C16H11FO4 (P-1) by hybrid DFT (HSE06) -> theoretical direct gap Eg^dir 2.85 eV, theoretical band gap including spin-orbit coupling 2.85 eV
BaSrAg2Sb2 (P-3m1) by r²SCAN+rVV10 -> pressure derivative of the band gap -24.0 meV/GPa, theoretical bandgap volume deformation potential αV 1.07 eV, inverse volume compressibility 44.5 GPa
monoclinic ZnNiGaO4 (C2/c) by r²SCAN+U -> average QTAIM atomic volume of Zn 10.5 Å^3, average QTAIM atomic volume of Ni 7.5 Å^3, average QTAIM atomic volume of Ga 6.9 Å^3, average QTAIM atomic volume of O 11.4 Å^3
hexagonal CaLaAg (P-62m) by DFT (r2SCAN) -> magnetic moment per atom 0.3 μB/atom
Mn4Zn9 (I-43m) by DFT (r2SCAN) -> bulk modulus K 86 GPa
hexagonal Y6NiGa2 (P-62m) by DFT (r2SCAN) -> stiffness coefficient c11 89.6 GPa, stiffness coefficient c12 44.8 GPa, stiffness coefficient c13 40.6 GPa, stiffness coefficient c33 92.9 GPa, stiffness coefficient c44 38.5 GPa
L21 Ru2CrSn by DFT (r2SCAN) -> number of electrons in occupied 5p states per Sn atom 2.7, band center ε_5p − EF of occupied Sn states -4.41 eV
tetragonal La2ScAlO (P4/mmm) by DFT (r2SCAN) -> minimum scandium–oxygen bond distance d_min 2.13 Å, minimum lanthanum–oxygen bond distance d_min 2.59 Å, minimum lanthanum–aluminum bond distance d_min 3.36 Å
tetragonal Ta2NbGa (P4/mmm) by DFT (r2SCAN) -> atomic volume 17 A^3/atom
Ca5Te4S (Immm) by r²SCAN+rVV10 -> shear modulus 29.6 GPa, elastic modulus 72.8 GPa, Poisson coefficient 0.23, density ρ 4.10 g/cm^3, inverse volume compressibility 44.6 GPa, universal anisotropy 0.48
monoclinic Sn2VCl6 (P21/c) by r²SCAN+U+rVV10 -> effective mass of electrons 0.74 mₑ
monoclinic WTeO6 (P21/c) by DFT (r2SCAN) -> electron effective mass in a direction tilted 3 degrees from the perpendicular to the ab plane 0.53 mₑ, electron m* (∥ b) 0.59 mₑ, effective mass mn* for electrons 3° away from the a axis 0.61 mₑ